{"compound": "monoclinic Sr2CdGeN", "space_group": "P2_1/m, #11", "system": "biaxial ε∥ = -2%, (001) plane", "method": "r²SCAN", "density of states N(E) averaged over approximately EF ± 0.2 eV [states/eV per atom]": 0.419, "avg. in-plane stress (+ = tension) [GPa]": -2.167}